At the BEEF-vdW on rescaled rev-vdW-DF2 geometries level, Rh in place of one Si atom 4.5 Å below the Mo/Si-terminated tetragonal MoSi2(110) surface (remark: the same calculation in rev-vdW-DF2 missed its lab check on pure metals) shows a substitution energy (Rh taken from solid Rh, Si returned to solid Si) of 2.52 eV.

According to rev-vdW-DF2, the Ir_Si defect 4.4 Å beneath the Co/Si-terminated (100) surface of CoSi (remark: this method missed its lab check on pure metals; the clean slab may be magnetic) has a substitution energy (Ir taken from solid Ir, Si returned to solid Si) of 2.50 eV.

According to BEEF-vdW on rescaled rev-vdW-DF2 geometries, a single hydrogen solute atom on a substitutional site 4.6 Å below the (110) surface of niobium (H sitting off-center within the vacancy, E_f of the vacancy included) (remark: the same calculation in rev-vdW-DF2 missed its lab check on pure metals) has a substitution energy (H taken from gaseous ½ H2, Nb returned to solid Nb) of 2.24 eV.

At the RPBE on rescaled rev-vdW-DF2 geometries level, Sc in place of one Si atom in the top plane of the Si-terminated ZrSi2(021) surface (axes c < a < b) (remark: the same calculation in rev-vdW-DF2 missed its lab check on pure metals) shows a substitution energy (Sc taken from solid Sc, Si returned to solid Si) of 0.68 eV and a segregation energy (from the like site 5.6 Å deep, negative if this site is favored) of -0.60 eV.

According to BEEF-vdW on rescaled rev-vdW-DF2 geometries, a single B-for-Al substitution in the terminating Al plane of NiAl(100) (remark: the same calculation in rev-vdW-DF2 missed its lab check on pure metals; the clean slab may be magnetic) has a substitution energy (B taken from gaseous BH3 minus 3/2 H2, Al returned to solid Al) of 0.20 eV.

At the RPBE on rescaled rev-vdW-DF2 geometries level, the In_Si defect 3.8 Å beneath the Co/Si-terminated (110) surface of CoSi₂ (remark: the same calculation in rev-vdW-DF2 missed its lab check on pure metals) shows a substitution energy (In taken from gaseous InH3 minus 3/2 H2, Si returned to solid Si) of 0.25 eV.

According to r2SCAN+rVV10 on rescaled rev-vdW-DF2 geometries, Ni/Si-terminated NiSi(010) with one Si atom in the outermost plane replaced by Ru (ruthenium atom shifts off its nominal site on relaxing, crystal axes b < a < c) (remark: the same calculation in rev-vdW-DF2 missed its lab check on pure metals; a host atom moved far off its site) has a substitution energy (Ru taken from solid Ru, Si returned to solid Si) of 1.87 eV and a segregation energy (from the like site 5.0 Å deep, negative if this site is favored) of -0.99 eV.

At the BEEF-vdW on rescaled rev-vdW-DF2 geometries level, substitutional Hf on a top-layer Ti site of the Si/Ti-terminated C54 TiSi₂(131) surface (indices refer to a cell with a < b < c) (remark: the same calculation in rev-vdW-DF2 missed its lab check on pure metals) shows a substitution energy (Hf taken from solid Hf, Ti returned to solid Ti) of 0.19 eV and a segregation energy (from the like site 4.6 Å deep, negative if this site is favored) of -0.19 eV.

According to RPBE on rescaled rev-vdW-DF2 geometries, a single palladium solute atom on a substitutional site 2.1 Å below the (111) surface of copper (remark: the same calculation in rev-vdW-DF2 missed its lab check on pure metals) has a substitution energy (Pd taken from solid Pd, Cu returned to solid Cu) of -0.38 eV and a segregation energy (from the like site 4.1 Å deep, negative if this site is favored) of 0.07 eV.

According to rev-vdW-DF2, the Mg_Si defect 2.6 Å beneath the Si/Ti-terminated (0001) surface of Ti₅Si₃ (remark: this method missed its lab check on pure metals; run without spin, though it may be magnetic) has a substitution energy (Mg taken from solid Mg, Si returned to solid Si) of 3.27 eV.

At the RPBE on rescaled rev-vdW-DF2 geometries level, substitutional Ir on one Al site 2.8 Å below the Al-terminated RuAl(100) surface (remark: the same calculation in rev-vdW-DF2 missed its lab check on pure metals) shows a substitution energy (Ir taken from solid Ir, Al returned to solid Al) of 2.02 eV and a segregation energy (from the like site 5.8 Å deep, negative if this site is favored) of -0.07 eV.

At the RPBE on rescaled rev-vdW-DF2 geometries level, a δ-Ni₂Si(100) slab with one atom of its terminating Ni plane replaced by Sc (b < a < c setting) (remark: the same calculation in rev-vdW-DF2 missed its lab check on pure metals; the clean slab may be magnetic) shows a substitution energy (Sc taken from solid Sc, Ni returned to ferromagnetic solid Ni) of -0.74 eV.

At the RPBE on r2SCAN geometries level, an Mg atom occupying an Hf site in amorphous Hf₄₁Si₁₁N₄₈ (mean across local environments, one per site) (remark: not checked against measurements; a learned potential made the glass) shows a substitution energy (against bulk Mg and bulk Hf) of 1.24 eV.

At the RPBE on rescaled rev-vdW-DF2 geometries level, one magnesium atom incorporated substitutionally on the tantalum sublattice 3.7 Å beneath the epsilon-TaN(101̄1) surface terminated by nitrogen (remark: the same calculation in rev-vdW-DF2 missed its lab check on pure metals) shows a substitution energy (Mg taken from solid Mg, Ta returned to solid Ta) of 1.15 eV.

According to RPBE on r2SCAN geometries, an Bi atom occupying an W site in amorphous W₂C (mean across local environments, one per site) (remark: not checked against measurements; a learned potential made the glass) has a substitution energy (against bulk Bi and bulk W) of 3.37 eV.

According to r2SCAN meta-GGA, an Si atom occupying an W site in amorphous Ta₄₀W₃₅Si₂₅ (mean across local environments, one per site) (remark: not checked against measurements; a learned potential made the glass; only 2 sites gave a value) has a substitution energy (against bulk Si and bulk W) of -0.18 eV.